First-principles data

formula & symmetry & case & method & maximum site-projected spin moment [μ_B] \\
\hline
Hf2ZrVO8 & Pmm2 & - & rSCAN & 1.117 \\
LiV6O15 & Cm & - & DFT-r2SCAN & 0.740 \\
LuVHg & Fmm2 & -3% biaxial strain in the (010) plane & DFT-r2SCAN & 2.635 \\
V9FeC6 & I4/m & - & DFT-PBE & 1.230 \\